Within r2SCAN+rVV10, a vacuum-separated HfO2 (010) slab containing 6 cation planes and constructed from the antipolar orthorhombic structure (space group Pbca) (reference cell for hkl: 10.0 × 5.2 × 5.0 Å, adsorbate loading per face: 5 H2O per 50 Å²) (remark: the same calculation in HSE06 missed its lab check; some molecules are loosely bound and turn easily; sensitive to the arrangement of H; the k-mesh can miss a band edge) is found to have an IP (bulk VBM, average of both sides) of 5.95 eV.
Within hybrid DFT (HSE06), a complex of a substitutional germanium impurity and a substitutional nitrogen impurity in Si-I (charge 0, spin 1/2, about C3v symmetry, nucleus: Ge with 3 Si at 2.37 Å, part of the defect and with the most spin) (remark: sensitive to the k-mesh; the isotropic part lacks core polarization) is found to have a principal HFCC A(⁷³Ge), smallest in magnitude of -79.6 MHz, a ⁷³Ge hyperfine principal value A_2 (ordered by magnitude) of -79.6 MHz and a largest-magnitude principal value of the ⁷³Ge hyperfine tensor of -155 MHz.
Within a collision-limit estimate on PBE0-D3(BJ) with Lindemann falloff, the gas-phase reaction Al(CH3CH(CH3)O)(N(CH3)2)2 → Al(N(CH3)2)2 + CH3CH(CH3)O (remark: not checked against measurements) is found to have an upper-limit log10 k (k in s⁻¹) at 300 °C with 100 Pa of N2 as bath gas of -21.8.
Within DFT (r2SCAN), zinc blende AlN with Sc on 16.7% of the cation sites (stress-free, one quasi-random Al40Sc8N48 cell) (remark: not checked against measurements) is found to have a ΔE vs. wurtzite (B4) of 43.4 meV per formula unit.
Within RPBE//rev-vdW-DF2, hydrogen abstraction from Ta(CH3CH(CH2)CH3)Cl4* by the Al-terminated Al3Ta(110) surface to form Ta(CH3C(CH2)CH3)Cl4* and H* (remark: this method puts whole depositions too far uphill) is found to have a reaction energy with each species adsorbed separately of 0.61 eV.
The reaction Ge-H* + ZnEt2 → Ge-ZnEt* + C2H6 (ligand exchange on a hydrogen-ended surface) on Ge(100)-(2×1), with one H on each dimer atom (1.28 nm² cell) was studied in transition-state theory on ωB97M-V//r2SCAN+rVV10 (remark: not checked against measurements), where its log₁₀ of the first-order rate constant for reaction from the adsorbed state, in s⁻¹, at 100 °C equals -6.8, its log₁₀ of the first-order rate constant for reaction from the adsorbed state, in s⁻¹, at 200 °C equals -2.6, its log₁₀ of the first-order rate constant for reaction from the adsorbed state, in s⁻¹, at 300 °C equals 0.1 and its log₁₀ of the first-order rate constant for reaction from the adsorbed state, in s⁻¹, at 400 °C equals 2.0.
Within ωB97M-V//ωB97X-D3(BJ), gaseous CoH(CO) (name: carbonylhydridocobalt) (remark: spin-contaminated) is found to have a contribution of cobalt 3d atomic orbitals to the molecular orbital holding the excess electron in the relaxed anion of 64 %, a contribution of cobalt 4s atomic orbitals to the molecular orbital holding the excess electron in the relaxed anion of 33 % and a root-mean-square orbital radius r_rms of the excess electron (relaxed anion) of 1.4 Å.
Within r2SCAN+rVV10, wurtzite GaN with Y on 8.33% of the cation sites ((0001) film at +3% biaxial strain, one quasi-random Ga44Y4N48 cell, uniform polarization reversal through the layered hexagonal structure) (remark: not checked against measurements) is found to have a ferroelectric switching energy barrier of 373.6 meV per formula unit and a reaction energy of polarization switching, E_final − E_initial, without dopant rearrangement of 0.4 meV per formula unit.